DFT results

[LAK on r2SCAN geometries] low-density amorphous structure of InGaZnO4 at 4.75 grams per cubic centimetre, Ga atom (bonded to 4 O; 3.04 Å from the defect) at interstitial H (charge -1; as H on metal; nearest metals Ga at 1.6 Å, In at 2.3 Å, Zn at 2.7 Å, Ga at 3.0 Å and Ga at 3.0 Å) (remark: such values missed their lab check; a learned potential made the glass; usually not the lowest form at this charge; includes a lasting rearrangement of the glass): quadrupole coupling C_Q of ⁷¹Ga = 9.7 MHz